We ran r2SCAN+rVV10 on the reaction N-H* + WF6 → N-WF5* + HF (first ligand exchange) on (0001) surface of β-Si3N4 covered by 6.0 NH2 and 6.0 NH per nm² (lateral cell area of 1.50 nm²) (remark: other bonds change too) and found that its zero-point correction to E_a from the adsorbed state is -0.10 eV, its zero-point energy correction to the transition-state energy relative to the separated reactants is -0.02 eV, its ΔE_ZPE of adsorption, prior to reaction is 0.08 eV and its ZPE contribution to the overall reaction energy, with reactants and products both at infinite separation is -0.09 eV.
When the etch step *HfF5 + *O + HF(g) + H2O(g) → *HfF5-F + *O-H + H2O(g) (HF splitting its H-F bond over HfF5 and O, with H2O as the proton's relay) on fluorinated m-HfO2(-111) with 18.3 F/nm² (A = 1.31 nm² per surface cell) is calculated with r2SCAN+rVV10 (remark: other bonds change too; the saddle covers only a later part of the step; the saddle may be that of another motion; the surface is metastable, as it has a lower form), the zero-point energy (ZPE) contribution to the barrier height, relative to the path's starting point is -0.05 eV and the zero-point energy correction to the transition-state energy, relative to the separated reactants is 0.19 eV.
When the reaction SiH2Cl* → SiH2* + Cl* (decomposition of an adsorbed fragment; the group's Cl moves to a surface Si atom that is two bonds from its site, and its Si atom bonds to a surface Si atom that is bonded to its site) at neighbouring atoms of two dimers in one row (Si-SiH2Cl and Si-Cl) on otherwise clean Si(001)-2×1 (2.36 nm² cell) is calculated with r2SCAN+rVV10 (remark: its electronic state is in doubt), the zero-point correction to the activation barrier is -0.02 eV and the change in zero-point energy on reaction is -0.01 eV.
We ran r2SCAN+rVV10 on the reaction O-Hf(C5H5)(NMe2)2* + H2S → O-Hf(C5H5)(NMe2)(SH)* + HNMe2 (co-reactant's ligand exchange; following O-H* + HfCp(NMe2)3 → O-Hf(C5H5)(NMe2)2* + HNMe2; the grafted Hf is bonded to one O of the surface) on α-cristobalite SiO2(101) with 4.9 single silanols per nm² (1.63 nm² cell) and found that its zero-point correction to E_a from the adsorbed state is -0.07 eV, its zero-point energy correction to the transition-state energy relative to the separated reactants is 0.00 eV, its ΔE_ZPE of adsorption, prior to reaction is 0.07 eV and its ZPE contribution to the overall reaction energy, with reactants and products both at infinite separation is 0.11 eV.
When the etch step (*Ge)(*GeH)(*Si)SiH + HCl(g) → (*GeH)(*Si)SiHCl + *GeH (HCl breaking the Si-Ge back bond) on H-terminated Si0.5Ge0.5(100)-(2×1) with one H per dimer atom (1.22 nm² surface cell, reaction at Si breaking its 2.40 Å bond, initial-state bond distances 1.49 Å (H), 2.36 Å (Si), 2.40 Å (Ge) and 2.45 Å (Ge)) is calculated with r2SCAN+rVV10 (remark: one random arrangement of the alloy), the ZPE(TS) − ZPE(adsorbed reactant) is -0.06 eV, the ZPE correction to the transition-state energy relative to the separated reactants is -0.03 eV, the ΔZPE_ads (before reaction) is 0.03 eV and the zero-point vibrational energy (ZPVE) contribution to the reaction energy from isolated reactants to product is 0.06 eV.
We ran r2SCAN+rVV10 on the reaction C2H2(g) → C2H2* (addition to dangling bonds; one C atom bonds to the bare site) at a bare Si atom on otherwise H-passivated 4H-SiC(11-20) (C-H at a neighbouring site, 1.07 nm² periodic surface cell) (remark: the saddle covers only part of the step; the saddle may be that of another motion) and found that its zero-point-energy correction to the energy barrier from the initial state of the path is -0.01 eV and its zero-point energy correction to the transition-state energy relative to the separated reactants is 0.00 eV.
We ran r2SCAN+rVV10 on the etch step *NbCl2 + *Cl → NbCl3(g) (the Nb is an adatom, and takes Cl from the terrace) on Nb(110) with 4.9 Cl per nm² on its terrace (1.23 nm² cell) (remark: the saddle may be that of another motion) and found that its zero-point correction to the activation barrier is -0.01 eV.
We ran r2SCAN+rVV10 on the reaction (O)2AlMe* + H2O → (O)2Al(OH)* + CH4 (co-reactant's ligand exchange; following O-H* + AlMe3 → O-AlMe2* + CH4 and then O-H* + O-AlMe2* → (O)2AlMe* + CH4; the grafted Al is bonded to one Al, two O and one OH of the surface) on hydroxylated α-Al2O3(0001) with 15.3 bridging OH/nm² (lateral cell area of 1.37 nm²) and found that its zero-point correction to E_a from the adsorbed state is -0.05 eV, its zero-point energy correction to the transition-state energy relative to the separated reactants is 0.04 eV, its ΔE_ZPE of adsorption, prior to reaction is 0.09 eV and its ZPE contribution to the overall reaction energy, with reactants and products both at infinite separation is 0.04 eV.
When the reaction Pb (adatom) + Si (top layer) → Pb (top layer) + Si (adatom) (an adatom's exchange into the top layer) on clean Si(001)-2×1, strained by −3.0% in its plane (2.22 nm² cell) is calculated with r2SCAN+rVV10 (remark: a structure isn't fully relaxed), the zero-point correction to the activation barrier is -0.02 eV.
When the reaction PH2* → PH* + H* (decomposition of an adsorbed fragment; the group's H moves to a surface As atom that is three or more bonds from its site, and its P atom bonds to a surface Ga atom that is two bonds from its site) at two bonded surface atoms (Ga-PH2 and As-H) on otherwise uncovered (110) surface of GaAs (lateral cell area of 1.35 nm²) is calculated with r2SCAN+rVV10, the zero-point correction to the activation barrier is -0.07 eV and the change in zero-point energy on reaction is -0.03 eV.
When the reaction SiH2* → Si* + H2(g) (elimination from an adsorbed fragment; the group's H leaves with one of its own H atoms) bridging neighbouring atoms of two dimers in one row (Ge and Ge) on Ge(001) 2×1 surface without co-adsorbates (lateral cell area of 2.56 nm²) is calculated with r2SCAN+rVV10, the zero-point correction to the activation barrier is -0.12 eV and the change in the reaction energy on including ZPE, with the products fully separated is -0.15 eV.
When the reaction MoF6 → MoF5* + F* (dissociative adsorption) on clean Ru(0001) (lateral cell area of 1.01 nm²) is calculated with r2SCAN+rVV10, the zero-point correction to E_a from the adsorbed state is -0.02 eV, the zero-point energy correction to the transition-state energy relative to the separated reactants is -0.02 eV, the ΔE_ZPE of adsorption, prior to reaction is 0.01 eV and the zero-point correction to ΔE_rxn, from the separated reactants to the product is -0.02 eV.